Computed values

monoclinic Sr2GaBiO6 (C2/m, #12) was studied in HLE16 (remark: doubtful), where its average electronic part of the relative permittivity equals 5.352 and its static refractive index n(0) averaged over directions equals 2.313.

Within DFT (r2SCAN), tetragonal Cs4Li4Te3S (I4mm, #107) is found to have a density of 4.033 g/cm^3, an average distance from each atom to its closest neighbor of 3.026 Å, a lattice parameter a of 6.990 Å, a c-axis length of 16.42 Å and an average S-site bond length (4 nearest neighbors) of 2.553 Å.